[RPBE] diffusion of F in the plane of the coincidence interface of Cu(111) with Si-terminated 3C-SiC(111), matched at 13:9 surface cells, rotated by 13.9°, SiC strained by -1.4% and -1.4% (remark: the same calculation in r2SCAN missed its lab check; an idealized interface): migration energy of the substitutional fluorine–copper vacancy complex along [-101] = 2.71 eV, migration energy of the substitutional fluorine–copper vacancy complex along [1-21] = 2.71 eV, barrier to interstitial diffusion of F along [-101] = 1.43 eV, barrier to interstitial diffusion of F along [1-21] = 1.43 eV
[HISS] theta-aluminum(III) oxide, aluminum vacancy defect, on the Al site with 4 O neighbours at a mean 1.77 Å, net spin 3 μB at charge +2 and 2 μB at charge +1 (remark: the same atoms are lower as another defect; the spin is unsure; from an extrapolated curve; such values missed their lab check): relaxation energy in charge state +2, from the equilibrium geometry of charge state +1 = 1.48 eV, Huang–Rhys factor S for relaxation in charge state +2 from the geometry of charge state +1 = 25
[HSE06-D3(BJ)//r2SCAN+rVV10 with a ωB97M-V cluster correction] H-terminated Si(110) (one H per surface Si atom), etch step H2O2(g) → H2O (near the surface, with no covalent bond to it) + O (on the site's own Si and its neighbour Si), with the surface's Si-Si (the named bond) parted (the first reaction of H2O2 near the Si-Si chain bond of (*Si)(*SiH)2SiF), 1.25 nm² cell (remark: not checked against measurements): reactant adsorption energy (negative if bound) = -0.27 eV, product energy relative to the separated reactants = -5.25 eV
[r2SCAN on r2SCAN+rVV10 geometries] uncovered (110) face of tantalum, Cl atom (in ClSi; bonded to Si) of reacted SiCl4 (split into ClSi (on Ta) and 3 × Cl (on Ta)), coverage 0.81 per nm² (remark: other products may be lower): Cl Bader charge (ground state) = -0.76 e, final-state Bader charge of Cl, including the core-hole charge = -0.08 e, extra electrons in the adsorbate's Bader volumes with the core hole relative to the ground state (overestimate of charge transfer) = 0.84
[RPBE on rescaled r2SCAN geometries] PtAl intermetallic in P2_13, unsupported 1.22-nm-thick nanosheet with (100) faces, made, 10 atomic layers, both faces Al/Pt-terminated and cut 0.92 Å above the next Al/Pt layer, with 4.2 H atoms/nm² adsorbed in an ordered layer on the top face: Fermi-level DOS normalized per conductor atom = 0.244 states/(eV atom)
[RPBE on r2SCAN geometries] NbAl3 in I4/mmm, V migration by the vacancy mechanism, on Al's site, paired with a vacancy of Al (remark: not checked against measurements): vacancy–solute binding energy, positive for attraction = 0.32 eV
[DFT-HSE06] beta-Ga2O3 in C2/m, Ca on Ga's site next to Cl on O's site, charge +2, spin 1, on the Ga site with 4 O at a mean 1.84 Å and the O site with 3 Ga at a mean 1.91 Å, about C1 symmetry, nucleus: Ga with 4 O at 1.81 to 1.89 Å, 1.89 Å from the atom with the most spin: ⁶⁹Ga quadrupole coupling constant = 35.0 MHz, asymmetry parameter of the electric-field-gradient (EFG) tensor = 0.68, atomic spin population (Voronoi partitioning) = -0.005 electrons, s contribution to the site's PAW-sphere spin magnetisation = -0.004 electrons, PAW-sphere p spin population of the atom = -0.010 electrons, d contribution to the site's PAW-sphere spin magnetisation = 0.005 electrons
[HSE06-D3(BJ)//r2SCAN+rVV10 with a ωB97M-V cluster correction] α-cristobalite SiO2(101) with 4.9 NH2 per nm², etch step (*O)3SiF + HF(g) + HF(g) → (*O)2SiF2 + *OH + HF(g) (HF breaking the Si-O back bond, with a second HF as the proton's relay), 1.63 nm² cell (remark: not checked against measurements; a better way to the gas may need less; the surface is metastable, as it has a lower form): desorption energy of the gas-phase product = 0.54 eV
[optB86b-vdW on r2SCAN geometries] Os (osmium) in P6_3/mmc, In in solid solution (remark: the same calculation in r2SCAN missed its lab check on differences between solutes): equilibrium Ea for diffusion via vacancies, from the ground-state site = 5.76 eV
[DFT-r2SCAN] heavily doped ZnTe (F-43m) with 1.56% substitution of Te by P ([P] = 2.8×10²⁰ cm⁻³), periodic array of neutral dopants, at the undoped r2SCAN+rVV10 lattice, no spin-orbit coupling (remark: not checked against measurements): ΔE_VBM (doped minus undoped, host cores aligned) = 0.028 eV, unfolded spectral weight of the valence band maximum = 98 %, P-projected weight of the valence-band edge = 1.9 %, CBM shift upon doping, with host-core alignment = 0.006 eV, spectral weight retained by the conduction band edge = 99 %, P character of the CBM = 0.9 %
[rev-vdW-DF2] Pd_Ni in the outermost plane of δ-Ni2Si(100) (Ni termination), axes b < a < c: height of Pd relative to the top atomic plane of the clean surface = 0.25 Å, distance of Pd from the ideal lattice position = 0.25 Å, closest palladium–silicon contact distance = 2.40 Å, closest palladium–nickel contact distance = 2.62 Å, atoms-in-molecules (AIM) charge of palladium = -0.44 e, maximum displacement of the host atoms = 0.06 Å
[DFT-r2SCAN] amorphous multicomponent oxide with In, Ga and Zn cations in a mole ratio of 4:1:1, In atom (with a share of the trapped electrons; neighbours O at 2.14, 2.18, 2.19, 2.19 and 2.38 Å; nearest metal In at 2.79 Å; 2.05 Å from the defect) at an O vacancy (charge 0; the missing O was bonded to 4 In; nearest metals In at 2.0 Å, In at 2.1 Å, In at 2.5 Å, In at 2.7 Å and Ga at 3.4 Å) (remark: such values missed their lab check, which had only other elements; a learned potential made the glass): indium-115 quadrupolar coupling C_Q = -82 MHz, EFG tensor asymmetry = 0.74
[optB88-vdW//rev-vdW-DF2] reaction SiH3Cl* → SiH2Cl* + H* on Si-terminated PtSi(011) (axes b < a < c) precovered with 4.4 PF3 per nm², 1.58 nm² cell (remark: the same calculation in rev-vdW-DF2 missed its lab check on clean surfaces' barriers; the layer has a lower arrangement that the search missed; counts from the reactant's rearranged layer; the search may have missed a lower arrangement of the layer; the clean surface was searched harder than the layer): ΔEa,app (covered − clean), with gas-phase reference states = -0.25 eV
[DD-r2SCAN] monoclinic HfO2 in P21/c, Sn on Hf's site next to W on Hf's site, in its lowest form at each charge (remark: the supercell may bias an open shell's anisotropy; not checked against measurements): algebraically smallest eigenvalue of Pij, the elastic dipole tensor, in the +1 charge state with EF at the valence-band edge (positive if the crystal expands) = -13.3 eV, intermediate principal component of the defect elastic dipole in charge state +1, Fermi energy at the valence-band maximum, positive for a defect that expands the host = -5.9 eV, most positive principal value of the elastic dipole tensor for charge state +1, Fermi level pinned at the VBM (positive for an expansive defect) = -0.5 eV
[RPBE//rev-vdW-DF2] reaction Al(CH3)3* → Al(CH3)2* + CH3* on Al-terminated RuAl(100) precovered with 1.9 PF3 per nm², 1.07 nm² cell (remark: an adsorbed state may be short-lived): activation barrier relative to the adsorbed reactant = 0.69 eV
[optB88-vdW//rev-vdW-DF2] reaction Co(CH2CHCH2)(CO)3* → Co(CH2CHCH)(CO)3* + H* on Si-terminated CoSi2(111) precovered with 8.1 H per nm², 1.49 nm² cell (remark: the same calculation in rev-vdW-DF2 missed its lab check on clean surfaces' barriers; the layer has a lower arrangement that the search missed; the barrier may be far too high, as the path may not begin at the reactant's lowest pose; it binds differently on the clean surface): ΔEa,app (covered − clean), with gas-phase reference states = 0.07 eV